According to r2SCAN+rVV10, Pt(MeCp)Me3 adsorbed on bare NiAl(110) (coverage 1.08 per nm², intact) has a shortest nonbonded H···Ni distance between adsorbate H and surface Ni of 2.74 Å, a largest-magnitude change in Pt-C bond length on adsorption (signed) of 0.024 Å and a largest adsorption-induced change in C-C bond length of 0.012 Å. At the r2SCAN+rVV10 level, C2H6 adsorbed on bare Ni(111) (coverage 1.20 per nm², intact) shows a shortest nonbonded H···Ni distance between adsorbate H and surface Ni of 2.32 Å, a largest-magnitude change in C-H bond length on adsorption (signed) of 0.012 Å and a largest adsorption-induced change in C-C bond length of -0.004 Å.